DFT results

monoclinic HfO$_2$ (space group P2$_1$/c), pair made of a barium dopant on a hafnium site and a sulfur dopant on an oxygen site, charge -1, spin 1/2, on the O site with 3 Hf at a mean 2.08 Å, about C1 symmetry, nucleus: Ba with 6 O at 2.36 to 2.61 Å and 1 S at 2.97 Å, part of the defect, 2.97 Å from the atom with the most spin
functional: DD-PBE0 on HSE06 geometries
remark: this charge is never the stable one
¹³⁷Ba nuclear quadrupole coupling constant: 106 MHz
integrated spin magnetization in the atom's Voronoi volume: 0.025 electrons